First-principles data

## a-TiO$_2$ with a surface OH coverage of 4.1 per nm², bis(ethylcyclopentadienyl)ruthenium adsorbed on a full inhibitor layer of acetic acid (bound by AcOH + OH* → C2H3O2* + H2O; 4.1 per nm²), less one molecule per cell,, surface cell area 1.46 nm², p = 10 Pa
transition-state theory on HSE06-D3(BJ)//r2SCAN+rVV10 results
remark: not checked against measurements; one patch of a glass that a learned potential made; with estimated vibrations
log10 of the equilibrium fractional coverage by the intact molecule, ignoring reactions (250 °C): -2.9

## WSi$_2$ (tungsten disilicide) in I4/mmm, #139, free-standing wire, 0.77 nm across and running along [001],, wire stoichiometry W$_9$Si$_{18}$, 27 atoms in the 1D unit cell
RPBE on rescaled r2SCAN geometries results
remark: not checked against measurements; run without spin, though it may be magnetic
excess energy over the bulk crystal (0 K): 0.940 eV/atom
excess energy per nominal surface area (0 K): 2.11 J/m²